Simulation summary

Within r2SCAN, IrInSn (space group F-43m, cubic) is found to have a calculated density of 11.07 g/cm³, an energy relative to the most stable decomposition products of -2 meV atom⁻¹, a cohesive energy per atom of 4.55 eV/atom and a total density of states (TDOS) at EF of 0.50 per eV per atom.
Within r2SCAN+rVV10, Na2PbCl4 (space group Pbam) is found to have a calculated density of 3.62 g/cm³, an energy relative to the most stable decomposition products of 57 meV atom⁻¹ and a cohesive energy per atom of 3.31 eV/atom.